DFT results

face-centered cubic argon was studied in rVV10, where its volume equals 35 Å³/atom.

Ga2SiGeO6 (P31m, No. 157) (at 9 gigapascals) was studied in r2SCAN, where its theoretical band gap equals 4.3 eV.

InGaCrAlO6 (R3, No. 146) (all spins aligned parallel) was studied in PBEsol+U, where its volume equals 10 Å³/atom.

VWB4 (Pmma, No. 51) was studied in MACE-MPA-0 (machine-learned potential), where its volume equals 8 Å³/atom.

Within SevenNet-l3i5 (machine-learned potential), IrRhCoCu (P3m1, No. 156) is found to have an elastic constant C44 of 34.60 GPa, a Poisson's ratio (Hill average) of 0.372, a longitudinal speed of sound in a polycrystal of 4.520 km/s, a transverse speed of sound in a polycrystal of 2.039 km/s and an elastic Debye temperature of 290.4 K.

Within r2SCAN+D4, Ba2MgF6 (I4/mmm, No. 139) (strained +2.25% in shear between [001] and [100]) is found to have a theoretical band gap of 7.7 eV.

Ti4Ru5Al (P4/mmm, No. 123) (under uniaxial strain of +2.4% in the [100] direction, other dimensions fixed) was studied in PBEsol, where its density of states within about 0.2 eV of the Fermi level equals 0.261 states/eV per atom, its energy relative to the unstrained cell equals 9.844 meV/atom and its uniaxial stress, positive in tension equals 9.704 GPa.

Within SCAN, K2PdHg2Cl8 (C2/m) (remark: doubtful) is found to have a hole mass (harmonic mean over directions) of 5.731 m_e.